Computed values

r2SCAN gives an ordinary Si-Si bond with an additional oxygen atom close to the interface between SiO2 and fully relaxed Si0.25Ge0.75(001) (depth in Si0.25Ge0.75 = 0.7 Å, relative to interface 2) (remark: one site in one model; one charge is only metastable; its rebonding leaves an atom further out short of a bond; the same calculation in HSE06 missed its lab check) an ε(0/-1) − E_VBM, Si0.25Ge0.75 of 2.22 eV, an ε(0/-2) − E_VBM, Si0.25Ge0.75 of 1.42 eV and an ε(-1/-2) − E_VBM, Si0.25Ge0.75 of 0.62 eV.